Calculated properties

2H-aluminum nitride, C_N–B_Al center, charge 0, spin 1/2, about C1 symmetry, nucleus: N with 4 Al at 1.87 to 1.90 Å, 3.04 Å from the atom with the most spin / HSE06 / principal component of A(¹⁴N) with the smallest absolute value 3.86 MHz / intermediate-magnitude principal value of the ¹⁴N hyperfine tensor 3.88 MHz / largest-magnitude principal value of the ¹⁴N hyperfine tensor 12.2 MHz / core contribution to A_iso(¹⁴N) -2.59 MHz